DFT (PBEsol) gives intermetallic LaYPt<sub>4</sub>Ni<sub>6</sub> [Immm] an alloy formation enthalpy from the P6/mmm parent compounds YPt<sub>2</sub>Ni<sub>3</sub> and LaPt<sub>2</sub>Ni<sub>3</sub> of 3.727 meV/atom, a VRH Poisson's ratio of 0.314, a polycrystalline longitudinal sound velocity of 4.765 km/s, a S-wave velocity of the polycrystalline material of 2.481 km/s and a θ<sub>D</sub> from elastic constants of 332.4 K.
rMS-RPBEl gives a (0001) film of Al (about 14 Å thick, with Ag for the outermost Al) a vacuum work function of 4.36 eV.
DFT (PBEsol) gives Sc<sub>2</sub>Pt<sub>4</sub>AlGe (scandium platinum aluminum germanide) [Amm2] (remark: without LO-TO splitting) a top zone-centre optical mode of 378 cm-1.
HSE06 hybrid DFT gives a ullmannite-type IrBiSe(0 0 1) slab (9.4 Å thick layer) an E<sub>surf</sub> of 1.00 J m-2.
HSE06 hybrid DFT gives a neutral scandium vacancy (VSc) (site 2 of 3) in Sc<sub>3</sub>InGaN<sub>5</sub> (scandium indium gallium nitride) [R3m] (calculated in a cell of 40 atoms) a calculated maximum gap around the Fermi energy of 1.974 eV and a calculated energy separation between the highest filled and lowest empty states of 0.000 eV.
rVV10 gives AsP<sub>3</sub> [R3m] an a-axis lattice constant of 3.447 Å and a c lattice constant of 25.83 Å.
r2SCAN meta-GGA predicts that calcium substituting for antimony (CaSb) (6-fold site) in Sb<sub>4</sub>Te<sub>3</sub> [R-3m] (substituted fraction x = 1/16) has a substitution energy of -3.35 eV.
DFT (PBEsol) predicts that an intermetallic Mg<sub>2</sub>Sc<sub>2</sub>Ag<sub>3</sub>(0001) slab [R-3m] (7.1 Å thick layer) has a calculated band gap of 0.00 eV.
r2SCAN meta-GGA gives an intermetallic Co<sub>3</sub>PdNi<sub>2</sub>(11-20) slab [P-6m2] (7.6 Å thick layer) a magnetic moment per atom of 1.30 μB per atom.
DFT-LDA gives intermetallic HfZrWIr [F-43m] a calculated band gap of 0.00 eV.
BEEF-vdW predicts that a neutral molybdenum vacancy (VMo) (site 3 of 3) in intermetallic TiMo<sub>7</sub> [R-3m] (supercell of 32 atoms, under titanium-rich conditions) (remark: doubtful: it includes the strain energy of another functional's geometry) has a formation energy of 3.58 eV.
PBEsol+DMFT gives a neutral O vacancy (site 3 of 4) in CaCuW2O8 [P-1] (36-atom cell) a maximum dynamically screened moment of a d shell in the paramagnetic state of 0.866 Bohr magnetons and a maximum instantaneous local moment of a d shell of 0.956 Bohr magnetons.